Computed values

Formula; Symmetry; Case; Method; Remark; Result
AlB2-type U2Ti (10-10) surface; -; U-terminated, with Ti beneath; r2SCAN; -; vacuum work function 3.19 eV
monoclinic tungsten trioxide (WO3); No. 14; iron at an interstitial site; HSE06; further charges may be stable; "ZPL energy for hole capture by the +2 charge state 2.10 eV; relaxation energy E_rel (hole capture, initial charge +2) 1.19 eV; average phonon energy for hole capture in charge state +2 64 meV; lower bound on the electron–phonon coupling strength (Huang–Rhys S) for hole capture at defect charge +2 18.5; ΔEb (classical, nonradiative hole capture, q = +2) 0.18 eV; Eem (radiative h⁺ capture, initial charge +2) 0.91 eV"